HSE12 gives a (110) slab of tetragonal Pd5Ag4Zn intermetallic [P4/mmm, No. 123] (6.0 Å thick film) a calculated E_gap of 0.00 eV.
HSE predicts that a (10-10) slab of hexagonal TaFeB (tantalum iron boride) [P-62m, No. 189] (5.1 Å thick film) has a calculated E_gap of 0.00 eV.
r²SCAN+rVV10 gives the (101) surface of IrIn2 [I4/mcm] (4.3 Å film) a calculated E_gap of 0.00 eV.
HSE gives a (101) slab of tetragonal HfTi2Si2 (hafnium titanium silicide) [P4/mbm, No. 127] (7.5 Å thick film) a calculated E_gap of 0.00 eV.